DFT results

[r2SCAN+rVV10] Ag4 Sb1 Te1 (R3m): magnetization M = 0.00 μB/atom
[HSE06] Ca2 Cu1 O3 (Immm): magnetization M = 0.00 μB/atom
[r2SCAN] Au2 N8 Ti3 Zr6 (P6₃/mmc): magnetization M = 0.00 μB/atom
[r2SCAN+U] Cu1 F48 Fe7 Zr8 (C2/m) (remark: the magnetic order is undecided): magnetization M = 0.05 μB/atom
[r2SCAN+rVV10] As3 Be4 Cs1 (R3̄m): magnetization M = 0.00 μB/atom
[r2SCAN] Co2 Ni5 (C2/c): magnetization M = 1.06 μB/atom
[r2SCAN] Au1 H3 Hf4 (P4̄m2): magnetization M = 0.00 μB/atom
[r2SCAN] Ag1 Bi1 O1 S1 (P4/nmm): magnetization M = 0.00 μB/atom
[r2SCAN+rVV10] MgBe2P2 (P-3m1): magnetization M = 0.00 μB/atom
[r2SCAN] O7 Pb1 Sm2 Zr1 (P4̄m2) (remark: 4f moments left out): magnetization M = 0.00 μB/atom
[r2SCAN+U] CaFe2O4-type CaCo₂O₄: magnetization M = 0.00 μB/atom
[r2SCAN+U] Bi1 Na1 O6 Ti2 (Pmc2₁): magnetization M = 0.00 μB/atom
[r2SCAN+rVV10] Ga3GeTe2 (R3m): magnetization M = 0.00 μB/atom
[r2SCAN] KNaGe2O3 (R32): magnetization M = 0.00 μB/atom
[r2SCAN] Bi1 Na1 O6 Pr1 Sc1 (Pc) (remark: 4f moments left out): magnetization M = 0.00 μB/atom
[r2SCAN] M-type LuTaO₄: magnetization M = 0.00 μB/atom